Calculated properties

[LAK] SrZrO₃ in P4/mbm (remark: doubtful: it includes the strain energy of another functional's geometry): energy relative to the Pnma structure = 17.49 meV/atom
[MACE-MPA-0+D3(BJ) (machine-learned potential)] InAl₃O₆ in R3: volume = 9.5 Å³/atom
[MACE-MPA-0 (machine-learned potential)] Nb₄AsP₃ in C2, -2% uniaxial strain along [010]: volume = 15.9 Å³/atom
[AM05] rocksalt TaC: density of states within about 0.2 eV of the Fermi level = 0.305 states/eV per atom, mean Fermi velocity = 9.812 10⁵ m/s, shear modulus (Hill average) = 236.1 GPa, Young's modulus (Hill average) = 578.5 GPa, elastic constant C11 = 795.1 GPa, elastic constant C12 = 128.9 GPa; vs experiment: shear modulus = 220 GPa (B1, 300 K), Young's modulus = 560 GPa, C11 = 550 GPa (B1, single crystal, neutron data), C12 = 150 GPa (B1, single crystal, neutron data)
[DFT (PBEsol)] MgCuTe₂ in P3m1: formation energy = -0.32 eV/atom
[PET-OMat-S+D3(BJ) (machine-learned potential)] cinnabar-type HgSe in P3221, on the lattice of HgS: lowest optical phonon at the zone centre (negative if imaginary) = 36.13 cm⁻¹
[SevenNet-l3i5 (machine-learned potential)] In₆AlSb₇ in R3: shear modulus (Hill average) = 12.75 GPa, Young's modulus (Hill average) = 34.40 GPa, elastic constant C11 = 56.83 GPa, elastic constant C12 = 29.63 GPa, elastic constant C13 = 27.55 GPa, elastic constant C33 = 59.11 GPa
[PET-OMAD-S+D3(BJ) (machine-learned potential)] MoSeTe in P-3m1, +3% biaxial strain in the (0001) plane, other dimensions held: lowest optical phonon at the zone centre (negative if imaginary) = 31.70 cm⁻¹